S2 Se3 Te3 Zn8 (Pm), -4.5% biaxial strain in the (001) plane by DFT-PBE => energy relative to the unstrained cell 38.35 meV/atom, mean in-plane stress, positive in tension -5.752 GPa
AlIn3O6 (R3), +1.6% biaxial strain in the (0001) plane, other dimensions held by DFT-PBE => energy relative to the unstrained cell 7.743 meV/atom, mean in-plane stress, positive in tension 6.527 GPa
CaZnO2 (P3m1), +1% biaxial strain in the (0001) plane by DFT-PBEsol => energy relative to the unstrained cell 1.789 meV/atom, mean in-plane stress, positive in tension 2.714 GPa
Co6 Pd1 (P-3m1), -0.75% biaxial strain in the (0001) plane by PET-OMat-S (machine-learned potential) => energy relative to the unstrained cell 1.565 meV/atom, mean in-plane stress, positive in tension -2.925 GPa
Ag1 Ba2 Sb1 (Fm-3m), +3.38% shear strain between [110] and [001] by revPBE+D3(BJ) => energy relative to the unstrained cell 2.828 meV/atom, shear stress 0.804 GPa
HfPtSe4 (C2/m), -2% biaxial strain in the (100) plane by vdW-DF-C09 => energy relative to the unstrained cell 6.606 meV/atom, mean in-plane stress, positive in tension -2.391 GPa
O4 Si1 Zr1 (I-4m2), -1.2% biaxial strain in the (001) plane by DFT-PBE => energy relative to the unstrained cell 3.249 meV/atom, mean in-plane stress, positive in tension -3.507 GPa
L12 AuCu3 (Pm-3m), +1% uniaxial strain along [001] by CHGNet 0.3.0 (machine-learned potential) => energy relative to the unstrained cell 0.206 meV/atom, uniaxial stress, positive in tension 0.486 GPa